DFT results

We ran DFT (PBEsol) on a neutral iodine vacancy in rhombohedral LiNi2IO6 (R3) (40 atoms per supercell) and found that its maximum local spin moment is 1.390 μB.

When the (010) facet of monoclinic NaTmS2O8 (P21/m) (10.3 Å thick layer) is calculated with HSE06 hybrid DFT, the maximum local spin moment is 1.977 μB.

We ran HISS on the (100) surface of Sr2CuOsO6 (I4/m) (8.0 Å film) and found that its maximum local spin moment is 0.630 μB.

We ran optB86b-vdW on a neutral Ga vacancy in Mg3GaAlN4 (Cc) (36-atom cell) and found that its maximum local spin moment is 0.282 μB.

When a neutral astatine vacancy in trigonal GeBrAt (P3m1) (27 atoms per supercell) is calculated with N12-SX, the maximum local spin moment is 0.101 μB.

We ran DFT-LDA on 2H-VSe2 (P63/mmc) (remark: doubtful: the moment doesn't fit the electron count, so bands are partly filled on this k-mesh) and found that its maximum local spin moment is 1.014 μB.

We ran r2SCAN+rVV10 on the (100) surface of Pb2FeTaO6 (I4/m) (5.6 Å film) (remark: not the ground state) and found that its maximum local spin moment is 3.849 μB.

We ran HSE12s on the (001) facet of triclinic CuTa2O6 (P-1) (5.9 Å thick layer) (remark: not the ground state) and found that its maximum local spin moment is 0.841 μB.

When pyrochlore Sc2Mn2O7 is calculated with r2SCAN+rVV10, the maximum local spin moment is 2.664 μB.

We ran DFT (PBEsol) on orthorhombic Cs2MnSnTe4 (Fddd) and found that its maximum local spin moment is 4.236 μB.

We ran r2SCAN meta-GGA on the (100) facet of tetragonal Cs2NiBr5 (I4mm) (11.3 Å thick layer) and found that its maximum local spin moment is 0.949 μB.

We ran HLE17 on a neutral francium vacancy in rhombohedral FrRb2Ag3Sb2 (R-3m) (32 atoms per supercell) and found that its maximum local spin moment is 0.053 μB.